Relaxed structures from a DFT study of a vacancy of N at the 180° domain wall on (11-20) in wurtzite GaN

They can include metastable forms and reference structures, such as a clean host or a free molecule. Learned potentials proposed many of the starting structures, and made any amorphous part.

The defect with the wall at one place (Ga120N119, charge +1), relaxed in r2SCAN+rVV10:
239
Lattice="10.3488 0 0 0 11.0052 0 0.0009 2.7505 23.9383" pbc="T T T"
N 2.855 3.033 0.847
N 8.03 3.033 0.848
N 0.268 4.854 0.847
N 5.443 4.854 0.847
N 2.855 8.536 0.847
N 8.03 8.535 0.847
N 0.268 10.357 0.846
N 5.443 10.357 0.846
Ga 4.832 3.05 0.851
Ga 10.006 3.05 0.852
Ga 2.244 4.837 0.851
Ga 7.419 4.837 0.851
Ga 4.832 8.553 0.851
Ga 10.006 8.552 0.851
Ga 2.244 10.34 0.85
Ga 7.419 10.34 0.85
N 2.868 0.28 2.415
Ga 4.81 0.279 2.406
N 8.042 0.28 2.415
Ga 9.984 0.278 2.406
N 0.281 2.105 2.419
Ga 2.223 2.106 2.407
N 5.455 2.105 2.416
Ga 7.398 2.105 2.407
N 2.868 5.782 2.416
Ga 4.81 5.782 2.406
N 8.043 5.782 2.416
Ga 9.985 5.781 2.407
N 0.28 7.607 2.417
Ga 2.223 7.608 2.407
N 5.455 7.607 2.415
Ga 7.397 7.608 2.406
N 2.864 3.025 4.003
Ga 4.813 3.028 3.999
N 8.039 3.025 4.005
Ga 9.988 3.028 4.003
N 0.277 4.861 4.004
Ga 2.226 4.859 4
N 5.451 4.861 4.001
Ga 7.4 4.859 3.999
N 2.863 8.528 4.002
Ga 4.812 8.531 3.998
N 8.038 8.527 4.002
Ga 9.987 8.53 4.001
N 0.277 10.364 4.003
Ga 2.225 10.362 3.999
N 5.451 10.364 4.001
Ga 7.399 10.361 3.997
N 0.278 2.109 5.602
Ga 2.229 2.11 5.586
N 5.453 2.109 5.592
Ga 7.402 2.108 5.586
N 2.865 5.779 5.592
Ga 4.814 5.778 5.583
N 8.04 5.776 5.593
Ga 9.99 5.778 5.587
N 0.277 7.611 5.594
Ga 2.227 7.613 5.586
N 5.452 7.612 5.59
Ga 7.401 7.611 5.584
N 2.864 11.281 5.593
Ga 4.814 11.28 5.584
N 8.039 11.28 5.591
Ga 9.989 11.278 5.586
N 2.865 3.027 7.183
Ga 4.815 3.03 7.169
N 8.043 3.026 7.19
Ga 9.989 3.035 7.174
N 0.28 4.864 7.188
Ga 2.23 4.864 7.174
N 5.452 4.862 7.18
Ga 7.398 4.861 7.171
N 2.863 8.529 7.182
Ga 4.811 8.529 7.17
N 8.038 8.524 7.182
Ga 9.987 8.526 7.176
N 0.278 10.361 7.184
Ga 2.228 10.362 7.173
N 5.449 10.364 7.181
Ga 7.396 10.356 7.165
N 0.283 2.1 8.785
Ga 2.233 2.108 8.766
N 5.466 2.105 8.766
Ga 7.401 2.091 8.754
N 2.868 5.788 8.771
Ga 4.813 5.783 8.765
N 8.049 5.776 8.769
Ga 9.989 5.781 8.771
N 0.281 7.611 8.782
Ga 2.225 7.617 8.772
N 5.454 7.608 8.766
Ga 7.397 7.607 8.766
N 2.865 11.287 8.772
Ga 4.808 11.282 8.765
N 8.042 11.282 8.759
Ga 9.982 11.277 8.759
N 2.864 3.039 10.33
Ga 10.009 3.035 10.328
Ga 4.836 3.056 10.311
Ga 2.254 4.842 10.326
N 5.46 4.851 10.328
Ga 7.429 4.854 10.33
N 8.029 8.534 10.331
N 2.846 8.555 10.337
Ga 4.825 8.553 10.321
Ga 10.002 8.569 10.334
Ga 7.416 10.331 10.308
Ga 2.224 10.357 10.334
N 5.446 10.357 10.331
N 8.061 3.019 10.359
N 0.267 4.829 10.351
N 0.246 10.395 10.356
Ga 2.95 2.097 12.02
N 4.93 2.106 12.012
Ga 7.953 2.09 12.009
Ga 0.339 5.81 12.028
N 2.31 5.793 12.018
Ga 5.506 5.804 12.025
N 7.486 5.787 12.024
Ga 2.919 7.6 12.027
N 4.895 7.606 12.018
Ga 8.092 7.595 12.028
N 10.069 7.609 12.022
N 2.283 11.324 12.027
Ga 5.495 11.289 12.021
N 7.503 11.281 12.012
Ga 0.301 11.412 12.028
Ga 0.357 3.007 13.569
N 2.29 3.029 13.57
Ga 5.519 3.036 13.593
N 7.488 3.03 13.584
N 10.061 4.825 13.565
Ga 2.939 4.867 13.58
N 4.883 4.855 13.585
Ga 8.118 4.867 13.584
N 2.295 8.546 13.585
Ga 5.524 8.533 13.582
N 7.469 8.54 13.586
Ga 0.356 8.552 13.57
Ga 2.928 10.371 13.584
N 4.876 10.363 13.581
Ga 8.118 10.359 13.594
N 10.057 10.395 13.569
N 10.06 2.106 15.147
Ga 2.937 2.106 15.18
N 4.886 2.112 15.168
Ga 8.111 2.099 15.187
Ga 0.355 5.778 15.172
N 2.3 5.779 15.166
Ga 5.526 5.783 15.179
N 7.477 5.776 15.167
Ga 2.938 7.617 15.176
N 4.886 7.614 15.169
Ga 8.113 7.613 15.177
N 10.063 7.615 15.154
Ga 0.355 11.276 15.182
N 2.3 11.283 15.175
Ga 5.521 11.28 15.179
N 7.47 11.28 15.171
Ga 0.354 3.033 16.759
N 2.3 3.029 16.753
Ga 5.524 3.029 16.767
N 7.475 3.027 16.755
Ga 2.94 4.865 16.763
N 4.888 4.862 16.758
Ga 8.112 4.863 16.765
N 10.062 4.862 16.75
Ga 0.35 8.524 16.76
N 2.299 8.529 16.758
Ga 5.524 8.528 16.765
N 7.474 8.527 16.758
Ga 2.938 10.361 16.768
N 4.887 10.363 16.759
Ga 8.109 10.36 16.767
N 10.059 10.361 16.755
N 4.887 2.11 18.347
N 10.062 2.109 18.335
N 2.3 5.777 18.346
N 7.475 5.777 18.348
N 4.887 7.612 18.348
N 10.061 7.611 18.345
N 2.3 11.281 18.348
N 7.474 11.28 18.348
Ga 2.938 2.109 18.353
Ga 8.112 2.109 18.354
Ga 0.352 5.778 18.352
Ga 5.525 5.779 18.355
Ga 2.938 7.612 18.354
Ga 8.112 7.612 18.355
Ga 0.351 11.278 18.352
Ga 5.525 11.28 18.355
Ga 0.353 3.027 19.935
N 2.301 3.025 19.935
Ga 5.527 3.028 19.94
N 7.476 3.025 19.936
Ga 2.94 4.859 19.939
N 4.888 4.861 19.938
Ga 8.114 4.859 19.94
N 10.063 4.86 19.934
Ga 0.353 8.53 19.938
N 2.301 8.528 19.937
Ga 5.527 8.53 19.94
N 7.476 8.528 19.938
Ga 2.94 10.361 19.94
N 4.888 10.364 19.938
Ga 8.114 10.361 19.94
N 10.062 10.364 19.935
Ga 0.355 5.78 21.531
N 2.297 5.781 21.523
Ga 5.53 5.781 21.533
N 7.472 5.781 21.524
Ga 2.942 7.608 21.532
N 4.885 7.607 21.524
Ga 8.117 7.608 21.533
N 10.059 7.607 21.522
Ga 0.355 11.283 21.532
N 2.297 11.284 21.524
Ga 5.529 11.284 21.533
N 7.472 11.284 21.524
Ga 2.942 13.11 21.532
N 4.884 13.11 21.523
Ga 8.117 13.11 21.532
N 10.059 13.11 21.519
Ga 0.334 3.049 23.086
N 2.309 3.032 23.091
Ga 5.508 3.049 23.087
N 7.484 3.032 23.092
Ga 2.921 4.837 23.087
Ga 8.095 4.837 23.088
N 4.897 4.854 23.093
N 10.072 4.854 23.092
N 2.31 8.534 23.093
N 7.485 8.534 23.093
Ga 0.334 8.551 23.087
Ga 5.508 8.552 23.088
Ga 2.921 10.339 23.088
Ga 8.095 10.339 23.088
N 4.897 10.356 23.092
N 10.072 10.356 23.092

The defect with the wall at one place (Ga120N119, charge +1), relaxed in r2SCAN+rVV10:
239
Lattice="10.3488 0 0 0 11.0052 0 0.0009 2.7505 23.9383" pbc="T T T"
N 2.858 3.033 0.85
N 5.446 4.854 0.85
N 2.859 8.535 0.849
N 8.034 8.535 0.849
N 0.271 10.357 0.849
N 5.446 10.357 0.849
Ga 4.835 3.05 0.854
N 8.034 3.033 0.85
Ga 10.01 3.05 0.856
Ga 2.248 4.837 0.854
Ga 7.423 4.837 0.855
N 0.272 4.854 0.85
Ga 4.835 8.553 0.854
Ga 10.01 8.552 0.855
Ga 2.248 10.34 0.853
Ga 7.422 10.34 0.854
N 2.871 0.28 2.417
Ga 4.814 0.279 2.409
N 8.046 0.28 2.418
Ga 9.988 0.279 2.41
N 0.284 2.105 2.422
Ga 2.226 2.105 2.41
N 5.459 2.105 2.419
Ga 7.401 2.106 2.41
N 2.871 5.782 2.418
Ga 4.814 5.782 2.409
N 8.046 5.782 2.419
Ga 9.988 5.781 2.411
N 0.284 7.607 2.42
Ga 2.226 7.608 2.409
N 5.458 7.607 2.418
Ga 7.401 7.608 2.409
N 2.867 3.025 4.006
Ga 4.816 3.028 4.002
N 8.042 3.026 4.006
Ga 9.99 3.028 4.007
N 0.28 4.861 4.008
Ga 2.229 4.859 4.002
N 5.455 4.862 4.004
Ga 7.403 4.859 4.003
N 2.867 8.528 4.004
Ga 4.816 8.531 4.002
N 8.042 8.528 4.004
Ga 9.99 8.53 4.004
N 0.281 10.365 4.006
Ga 2.229 10.362 4.001
N 5.455 10.365 4.004
Ga 7.403 10.362 4.001
N 0.281 2.11 5.606
Ga 2.231 2.109 5.588
N 5.456 2.11 5.595
Ga 7.405 2.11 5.589
N 2.868 5.777 5.594
Ga 4.818 5.779 5.586
N 8.043 5.778 5.595
Ga 9.992 5.778 5.59
N 0.282 7.611 5.597
Ga 2.231 7.612 5.587
N 5.456 7.612 5.593
Ga 7.405 7.613 5.588
N 2.869 11.281 5.593
Ga 4.818 11.28 5.587
N 8.043 11.281 5.593
Ga 9.992 11.278 5.589
N 2.868 3.027 7.187
Ga 4.819 3.029 7.174
N 8.043 3.029 7.188
Ga 9.989 3.033 7.183
N 0.281 4.863 7.192
Ga 2.231 4.863 7.177
N 5.455 4.862 7.184
Ga 7.403 4.865 7.179
N 2.869 8.527 7.184
Ga 4.819 8.528 7.177
N 8.044 8.529 7.183
Ga 9.993 8.525 7.181
N 0.284 10.361 7.186
Ga 2.234 10.361 7.174
N 5.456 10.363 7.183
Ga 7.405 10.362 7.173
N 0.283 2.106 8.793
Ga 2.232 2.099 8.754
N 5.457 2.113 8.773
Ga 7.406 2.106 8.761
N 2.866 5.776 8.774
Ga 4.817 5.783 8.762
N 8.043 5.779 8.776
Ga 9.987 5.778 8.769
N 0.28 7.615 8.788
Ga 2.23 7.613 8.765
N 5.457 7.614 8.773
Ga 7.405 7.617 8.766
N 2.873 11.28 8.771
Ga 4.822 11.28 8.763
N 8.043 11.283 8.767
Ga 9.988 11.276 8.759
Ga 4.823 3.036 10.349
Ga 2.225 10.358 10.348
N 2.855 3.03 10.358
N 8.054 3.029 10.372
Ga 9.986 3.007 10.372
N 0.283 4.825 10.377
Ga 2.225 4.867 10.358
N 5.46 4.855 10.357
Ga 7.404 4.867 10.362
N 2.875 8.54 10.356
Ga 4.819 8.533 10.359
N 8.048 8.546 10.357
Ga 9.987 8.551 10.372
N 0.286 10.394 10.372
N 5.467 10.363 10.36
Ga 7.415 10.372 10.357
Ga 2.387 2.09 11.932
N 5.414 2.106 11.929
Ga 7.393 2.097 11.922
N 2.857 5.787 11.917
Ga 4.837 5.804 11.917
N 8.033 5.793 11.924
Ga 10.003 5.81 11.913
N 0.274 7.609 11.92
Ga 2.251 7.594 11.913
N 5.448 7.606 11.924
Ga 7.424 7.6 11.915
N 2.84 11.281 11.93
Ga 4.848 11.29 11.921
N 8.061 11.324 11.915
Ga 10.043 11.412 11.914
Ga 0.334 3.036 13.616
N 2.282 3.019 13.583
N 7.479 3.039 13.612
Ga 5.507 3.056 13.63
Ga 8.089 4.842 13.616
N 10.076 4.829 13.592
Ga 2.914 4.854 13.611
N 4.884 4.851 13.614
N 2.315 8.534 13.61
Ga 0.341 8.568 13.607
Ga 5.518 8.553 13.621
N 7.497 8.555 13.604
Ga 2.927 10.331 13.634
N 4.897 10.357 13.611
Ga 8.119 10.357 13.607
N 10.097 10.395 13.586
Ga 2.942 2.091 15.188
N 4.878 2.105 15.176
Ga 8.11 2.107 15.176
N 10.06 2.099 15.158
Ga 0.355 5.782 15.171
N 2.294 5.776 15.173
Ga 5.531 5.783 15.177
N 7.475 5.788 15.171
Ga 2.947 7.607 15.175
N 4.889 7.608 15.176
Ga 8.119 7.617 15.17
N 10.063 7.611 15.16
Ga 0.362 11.277 15.183
N 2.301 11.281 15.182
Ga 5.535 11.282 15.177
N 7.478 11.287 15.17
Ga 0.354 3.035 16.768
N 2.301 3.026 16.752
Ga 5.528 3.03 16.773
N 7.478 3.027 16.759
Ga 2.945 4.86 16.77
N 4.892 4.862 16.762
Ga 8.113 4.863 16.768
N 10.063 4.864 16.754
Ga 0.356 8.526 16.766
N 2.305 8.524 16.76
Ga 5.532 8.529 16.771
N 7.48 8.528 16.76
Ga 2.947 10.355 16.777
N 4.894 10.364 16.761
Ga 8.115 10.361 16.768
N 10.065 10.361 16.758
N 4.89 2.109 18.35
N 10.065 2.108 18.34
N 2.303 5.776 18.349
N 10.066 7.611 18.348
N 7.479 11.281 18.349
Ga 8.114 2.11 18.355
Ga 0.354 5.778 18.355
Ga 5.529 5.778 18.359
N 7.478 5.778 18.35
Ga 2.942 7.611 18.358
N 4.891 7.612 18.352
Ga 8.116 7.613 18.356
Ga 0.355 11.277 18.355
N 2.304 11.279 18.351
Ga 5.53 11.279 18.358
Ga 2.941 13.113 18.356
Ga 0.356 3.027 19.939
N 2.304 3.024 19.937
Ga 5.53 3.028 19.943
N 7.479 3.025 19.939
Ga 2.944 4.858 19.943
N 4.892 4.861 19.941
Ga 8.117 4.859 19.942
N 10.066 4.86 19.938
Ga 0.356 8.53 19.941
N 2.305 8.527 19.94
Ga 5.531 8.53 19.944
N 7.48 8.528 19.94
Ga 2.944 10.36 19.944
N 4.892 10.364 19.941
Ga 8.118 10.361 19.942
N 10.067 10.364 19.939
Ga 0.359 5.78 21.535
N 2.301 5.781 21.526
Ga 5.533 5.781 21.536
N 7.476 5.782 21.526
Ga 2.946 7.607 21.536
N 4.888 7.607 21.527
Ga 8.12 7.608 21.535
N 10.063 7.607 21.525
Ga 0.359 11.283 21.535
N 2.301 11.284 21.527
Ga 5.533 11.283 21.536
N 7.476 11.284 21.526
Ga 2.946 13.11 21.534
N 4.888 13.109 21.526
Ga 8.12 13.11 21.535
N 10.063 13.109 21.523
Ga 0.337 3.049 23.089
N 2.313 3.032 23.094
Ga 5.511 3.049 23.091
N 7.488 3.032 23.095
Ga 2.924 4.836 23.091
Ga 8.099 4.837 23.091
N 4.9 4.854 23.096
N 10.075 4.854 23.096
N 2.313 8.534 23.095
N 7.488 8.535 23.095
Ga 0.337 8.551 23.091
Ga 5.512 8.552 23.091
Ga 2.924 10.339 23.091
Ga 8.099 10.339 23.091
N 4.9 10.356 23.095
N 10.075 10.356 23.095

The defect with the wall at one place (Ga120N119, charge +1), relaxed in r2SCAN+rVV10:
239
Lattice="10.3488 0 0 0 11.0052 0 0.0009 2.7505 23.9383" pbc="T T T"
N 8.034 3.033 0.85
N 5.447 4.855 0.85
N 2.859 8.536 0.85
N 8.034 8.535 0.849
N 0.272 10.358 0.849
N 5.447 10.358 0.849
N 2.859 3.033 0.85
Ga 4.836 3.051 0.854
Ga 10.01 3.05 0.855
Ga 2.248 4.837 0.855
Ga 7.423 4.837 0.854
N 0.272 4.855 0.851
Ga 4.836 8.554 0.854
Ga 10.01 8.553 0.854
Ga 2.248 10.34 0.854
Ga 7.423 10.34 0.853
N 2.87 0.28 2.418
Ga 4.812 0.28 2.408
N 8.045 0.28 2.418
Ga 9.986 0.28 2.409
N 0.283 2.106 2.422
Ga 2.225 2.106 2.409
N 5.457 2.106 2.419
Ga 7.399 2.106 2.409
N 2.87 5.783 2.419
Ga 4.812 5.783 2.408
N 8.045 5.783 2.419
Ga 9.987 5.782 2.409
N 0.283 7.608 2.42
Ga 2.225 7.609 2.409
N 5.457 7.608 2.418
Ga 7.399 7.609 2.408
N 2.864 3.026 4.006
Ga 4.813 3.03 4.002
N 8.039 3.027 4.005
Ga 9.987 3.029 4.004
N 0.277 4.862 4.006
Ga 2.226 4.86 4.002
N 5.452 4.863 4.004
Ga 7.4 4.86 4.002
N 2.865 8.529 4.004
Ga 4.813 8.532 4.001
N 8.039 8.529 4.004
Ga 9.987 8.532 4.002
N 0.277 10.366 4.006
Ga 2.226 10.362 4.001
N 5.452 10.366 4.004
Ga 7.4 10.362 4
N 0.277 2.111 5.603
Ga 2.227 2.111 5.588
N 5.45 2.111 5.596
Ga 7.399 2.11 5.586
N 2.864 5.779 5.595
Ga 4.813 5.78 5.586
N 8.039 5.779 5.594
Ga 9.987 5.781 5.586
N 0.277 7.614 5.596
Ga 2.227 7.614 5.587
N 5.451 7.614 5.593
Ga 7.4 7.613 5.586
N 2.864 11.282 5.594
Ga 4.813 11.281 5.586
N 8.038 11.282 5.593
Ga 9.987 11.28 5.587
N 2.861 3.029 7.187
Ga 4.811 3.031 7.175
N 8.036 3.029 7.186
Ga 9.981 3.035 7.173
N 0.275 4.864 7.188
Ga 2.226 4.864 7.176
N 5.449 4.863 7.183
Ga 7.396 4.865 7.175
N 2.863 8.53 7.183
Ga 4.813 8.53 7.176
N 8.038 8.53 7.183
Ga 9.986 8.531 7.176
N 0.276 10.366 7.187
Ga 2.227 10.363 7.173
N 5.449 10.365 7.183
Ga 7.397 10.362 7.172
N 0.275 2.108 8.79
Ga 2.227 2.106 8.761
N 5.443 2.114 8.777
Ga 7.392 2.107 8.76
N 2.861 5.779 8.774
Ga 4.813 5.781 8.764
N 8.037 5.78 8.774
Ga 9.982 5.787 8.762
N 0.276 7.62 8.781
Ga 2.228 7.617 8.767
N 5.45 7.614 8.772
Ga 7.399 7.618 8.766
N 2.863 11.283 8.77
Ga 4.813 11.28 8.764
N 8.033 11.284 8.769
Ga 9.978 11.279 8.761
Ga 9.967 3.053 10.322
Ga 2.227 10.363 10.346
Ga 7.398 10.367 10.349
N 2.831 3.021 10.373
Ga 4.804 3.029 10.357
N 8.041 3.024 10.365
N 0.277 4.855 10.37
Ga 2.228 4.871 10.356
N 5.445 4.857 10.359
Ga 7.393 4.871 10.356
N 2.863 8.535 10.36
Ga 4.813 8.531 10.355
N 8.038 8.537 10.36
Ga 9.983 8.537 10.361
N 0.277 10.394 10.37
N 5.448 10.37 10.364
N 5.444 2.107 11.944
Ga 7.38 2.11 11.948
N 2.873 5.785 11.942
N 8.043 5.788 11.941
N 0.285 7.612 11.942
N 5.457 7.609 11.943
Ga 7.397 7.616 11.95
N 2.845 11.294 11.945
N 8.057 11.304 11.942
Ga 2.232 2.107 11.962
Ga 4.817 5.783 11.951
Ga 9.981 5.791 11.952
Ga 2.229 7.614 11.95
Ga 4.808 11.285 11.951
Ga 9.986 11.292 11.957
N 2.832 3.026 13.515
Ga 4.834 3.048 13.511
N 8.063 3.028 13.486
Ga 10.034 3.025 13.472
N 0.28 4.832 13.488
Ga 2.255 4.848 13.505
N 5.45 4.846 13.509
Ga 7.432 4.839 13.503
N 2.86 8.537 13.511
N 8.037 8.544 13.507
Ga 4.839 8.553 13.508
Ga 10.009 8.557 13.502
Ga 2.254 10.336 13.518
Ga 7.425 10.345 13.511
N 0.275 10.377 13.505
N 5.447 10.363 13.506
Ga 2.927 2.078 15.224
N 4.898 2.105 15.196
Ga 8.115 2.086 15.202
N 10.096 2.102 15.174
Ga 0.342 5.794 15.208
N 2.315 5.781 15.196
Ga 5.52 5.801 15.21
N 7.497 5.782 15.193
Ga 2.93 7.587 15.212
N 4.906 7.604 15.198
Ga 8.104 7.59 15.208
N 10.083 7.603 15.189
Ga 0.347 11.299 15.222
N 2.319 11.281 15.205
Ga 5.515 11.305 15.212
N 7.494 11.292 15.198
Ga 0.37 3.034 16.761
N 2.308 3.031 16.769
Ga 5.54 3.031 16.765
N 7.486 3.029 16.754
Ga 2.954 4.857 16.767
N 4.896 4.856 16.765
Ga 8.125 4.858 16.765
N 10.068 4.854 16.762
Ga 0.365 8.527 16.765
N 2.306 8.53 16.768
Ga 5.539 8.53 16.766
N 7.482 8.532 16.764
Ga 2.955 10.354 16.773
N 4.896 10.358 16.766
Ga 8.123 10.358 16.767
N 10.066 10.354 16.766
N 4.9 2.11 18.349
N 10.073 2.108 18.34
N 7.486 5.775 18.349
N 10.072 7.61 18.35
Ga 0.363 5.778 18.36
N 2.311 5.775 18.351
Ga 5.537 5.779 18.361
Ga 2.95 7.608 18.362
N 4.898 7.612 18.352
Ga 8.123 7.609 18.36
Ga 0.363 11.279 18.361
N 2.312 11.278 18.353
Ga 5.538 11.28 18.362
N 7.486 11.279 18.351
Ga 2.951 13.111 18.363
Ga 8.123 13.112 18.356
Ga 0.361 3.026 19.938
N 2.31 3.024 19.941
Ga 5.537 3.027 19.942
N 7.486 3.024 19.937
Ga 2.949 4.858 19.943
N 4.898 4.86 19.941
Ga 8.123 4.858 19.942
N 10.072 4.859 19.939
Ga 0.362 8.529 19.942
N 2.31 8.527 19.942
Ga 5.536 8.53 19.943
N 7.485 8.527 19.941
Ga 2.949 10.36 19.945
N 4.898 10.363 19.942
Ga 8.123 10.361 19.943
N 10.072 10.363 19.941
Ga 0.363 5.78 21.536
N 2.305 5.781 21.527
Ga 5.537 5.781 21.537
N 7.48 5.781 21.526
Ga 2.95 7.607 21.537
N 4.892 7.607 21.528
Ga 8.124 7.607 21.536
N 10.067 7.606 21.527
Ga 0.363 11.283 21.536
N 2.305 11.284 21.528
Ga 5.537 11.284 21.537
N 7.48 11.284 21.527
Ga 2.95 13.11 21.537
N 4.893 13.11 21.526
Ga 8.125 13.11 21.534
N 10.067 13.109 21.523
Ga 0.34 3.049 23.089
N 2.316 3.032 23.096
Ga 5.514 3.05 23.09
N 7.491 3.032 23.094
Ga 2.927 4.836 23.091
Ga 8.101 4.836 23.091
N 4.903 4.854 23.096
N 10.078 4.854 23.096
N 2.316 8.534 23.096
N 7.49 8.534 23.096
Ga 0.34 8.552 23.091
Ga 5.514 8.552 23.091
Ga 2.927 10.338 23.092
Ga 8.101 10.339 23.091
N 4.903 10.357 23.096
N 10.078 10.356 23.096

The defect with the wall at one place (Ga120N119, charge +1), relaxed in r2SCAN+rVV10:
239
Lattice="10.3488 0 0 0 11.0052 0 0.0009 2.7505 23.9383" pbc="T T T"
N 2.86 3.032 0.85
N 5.448 4.855 0.85
N 2.861 8.535 0.849
N 8.035 8.535 0.85
N 0.273 10.357 0.849
N 5.448 10.357 0.849
N 8.035 3.033 0.851
Ga 10.012 3.05 0.856
Ga 4.837 3.05 0.855
Ga 2.25 4.837 0.854
Ga 7.424 4.837 0.855
N 0.273 4.854 0.851
Ga 4.837 8.553 0.854
Ga 10.011 8.553 0.854
Ga 2.249 10.34 0.853
Ga 7.425 10.34 0.854
N 2.872 0.28 2.417
Ga 4.814 0.279 2.408
N 8.046 0.28 2.418
Ga 9.988 0.279 2.409
N 0.284 2.105 2.422
Ga 2.227 2.105 2.409
N 5.459 2.105 2.419
Ga 7.401 2.105 2.41
N 2.872 5.782 2.419
Ga 4.814 5.782 2.409
N 8.046 5.782 2.419
Ga 9.988 5.781 2.41
N 0.284 7.607 2.419
Ga 2.227 7.608 2.409
N 5.459 7.607 2.418
Ga 7.401 7.608 2.409
N 2.866 3.025 4.005
Ga 4.815 3.028 4.002
N 8.041 3.025 4.006
Ga 9.989 3.028 4.005
N 0.279 4.861 4.007
Ga 2.228 4.859 4.002
N 5.454 4.861 4.004
Ga 7.402 4.859 4.002
N 2.866 8.528 4.004
Ga 4.815 8.531 4.001
N 8.041 8.528 4.004
Ga 9.989 8.53 4.002
N 0.279 10.364 4.005
Ga 2.228 10.361 4
N 5.454 10.364 4.003
Ga 7.402 10.361 4.001
N 0.279 2.109 5.604
Ga 2.229 2.109 5.587
N 5.453 2.11 5.595
Ga 7.402 2.109 5.587
N 2.866 5.777 5.594
Ga 4.815 5.779 5.586
N 8.041 5.777 5.595
Ga 9.989 5.778 5.588
N 0.279 7.611 5.596
Ga 2.229 7.612 5.586
N 5.453 7.612 5.593
Ga 7.402 7.612 5.586
N 2.866 11.281 5.592
Ga 4.815 11.28 5.586
N 8.04 11.281 5.593
Ga 9.989 11.278 5.587
N 2.864 3.027 7.185
Ga 4.815 3.029 7.174
N 8.039 3.027 7.187
Ga 9.984 3.032 7.178
N 0.278 4.861 7.189
Ga 2.228 4.862 7.176
N 5.451 4.862 7.183
Ga 7.399 4.863 7.176
N 2.864 8.528 7.182
Ga 4.814 8.528 7.175
N 8.04 8.528 7.183
Ga 9.988 8.527 7.177
N 0.278 10.362 7.185
Ga 2.229 10.361 7.172
N 5.452 10.363 7.182
Ga 7.399 10.361 7.172
N 0.277 2.105 8.792
Ga 2.228 2.104 8.757
N 5.449 2.112 8.774
Ga 7.399 2.106 8.762
N 2.862 5.777 8.772
Ga 4.814 5.78 8.763
N 8.038 5.777 8.774
Ga 9.983 5.778 8.765
N 0.277 7.613 8.779
Ga 2.228 7.614 8.764
N 5.451 7.613 8.771
Ga 7.399 7.614 8.765
N 2.865 11.281 8.768
Ga 4.815 11.28 8.762
N 8.036 11.281 8.768
Ga 9.98 11.277 8.758
Ga 2.228 10.363 10.345
Ga 7.399 10.366 10.35
N 2.841 3.025 10.363
Ga 4.811 3.027 10.355
N 8.049 3.022 10.37
Ga 9.984 3.028 10.353
N 0.276 4.846 10.374
Ga 2.228 4.872 10.357
N 5.448 4.857 10.359
Ga 7.398 4.868 10.358
N 2.862 8.534 10.358
Ga 4.814 8.529 10.355
N 8.037 8.536 10.359
Ga 9.983 8.531 10.359
N 0.277 10.384 10.363
N 5.449 10.368 10.362
Ga 2.243 2.108 11.941
N 5.439 2.112 11.945
Ga 7.38 2.11 11.943
N 2.863 5.781 11.945
Ga 4.813 5.783 11.943
N 8.035 5.782 11.945
Ga 9.978 5.79 11.942
N 0.277 7.617 11.945
Ga 2.227 7.617 11.943
N 5.449 7.615 11.945
Ga 7.395 7.618 11.943
N 2.841 11.287 11.944
Ga 4.81 11.283 11.943
N 8.05 11.297 11.945
Ga 9.986 11.287 11.94
N 2.846 3.028 13.521
Ga 4.808 3.032 13.538
N 8.05 3.028 13.519
N 0.282 4.847 13.515
Ga 2.227 4.868 13.536
N 5.453 4.853 13.529
Ga 7.395 4.867 13.535
N 2.869 8.539 13.528
Ga 4.813 8.533 13.538
N 8.043 8.541 13.527
Ga 9.982 8.537 13.532
N 0.282 10.382 13.52
Ga 2.227 10.359 13.547
N 5.455 10.364 13.525
Ga 7.398 10.363 13.544
Ga 9.974 3.045 13.56
N 0.278 2.1 15.074
Ga 2.255 2.08 15.101
N 5.442 2.108 15.093
Ga 7.419 2.083 15.1
N 2.857 5.783 15.095
Ga 4.836 5.803 15.097
N 8.035 5.785 15.092
Ga 10.008 5.808 15.096
N 0.275 7.611 15.086
Ga 2.253 7.591 15.095
N 5.447 7.607 15.095
Ga 7.423 7.592 15.095
N 2.861 11.286 15.098
Ga 4.838 11.303 15.098
N 8.032 11.289 15.098
Ga 10.003 11.303 15.099
N 2.315 3.031 16.783
N 7.491 3.034 16.783
Ga 0.344 3.058 16.799
Ga 5.514 3.054 16.8
Ga 2.928 4.838 16.799
Ga 8.1 4.84 16.798
N 4.902 4.856 16.787
N 10.079 4.858 16.781
N 2.317 8.534 16.786
N 7.492 8.534 16.786
Ga 0.342 8.552 16.798
Ga 5.516 8.552 16.8
Ga 2.931 10.337 16.802
Ga 8.101 10.338 16.802
N 4.906 10.358 16.787
N 10.08 10.358 16.783
N 10.067 13.11 18.346
Ga 0.363 5.783 18.355
N 2.305 5.781 18.355
Ga 5.537 5.782 18.356
N 7.48 5.782 18.354
Ga 2.95 7.608 18.356
N 4.892 7.608 18.356
Ga 8.124 7.609 18.355
N 10.067 7.608 18.353
Ga 0.364 11.283 18.354
N 2.306 11.284 18.355
Ga 5.538 11.284 18.356
N 7.48 11.286 18.355
Ga 2.951 13.109 18.355
N 4.892 13.111 18.354
Ga 8.124 13.111 18.353
Ga 0.363 3.03 19.943
N 2.31 3.024 19.939
Ga 5.537 3.03 19.946
N 7.485 3.024 19.939
Ga 2.95 4.857 19.946
N 4.898 4.862 19.941
Ga 8.124 4.857 19.946
N 10.072 4.862 19.939
Ga 0.363 8.532 19.945
N 2.31 8.527 19.941
Ga 5.537 8.532 19.946
N 7.485 8.527 19.941
Ga 2.95 10.359 19.947
N 4.898 10.365 19.941
Ga 8.124 10.36 19.946
N 10.072 10.366 19.939
Ga 0.363 5.781 21.536
N 2.305 5.782 21.527
Ga 5.537 5.781 21.536
N 7.48 5.782 21.527
Ga 2.95 7.608 21.536
N 4.893 7.607 21.527
Ga 8.125 7.608 21.536
N 10.067 7.607 21.526
Ga 0.363 11.283 21.535
N 2.305 11.284 21.527
Ga 5.537 11.284 21.536
N 7.48 11.285 21.527
Ga 2.95 13.11 21.535
N 4.893 13.11 21.527
Ga 8.124 13.111 21.535
N 10.067 13.11 21.524
Ga 0.34 3.049 23.09
N 2.316 3.032 23.095
Ga 5.515 3.05 23.091
N 7.492 3.032 23.095
Ga 2.928 4.836 23.091
Ga 8.102 4.837 23.092
N 4.904 4.854 23.096
N 10.079 4.854 23.096
N 2.316 8.534 23.096
N 7.491 8.534 23.096
Ga 0.34 8.552 23.091
Ga 5.515 8.552 23.092
Ga 2.928 10.339 23.091
Ga 8.102 10.339 23.091
N 4.904 10.357 23.096
N 10.078 10.357 23.095
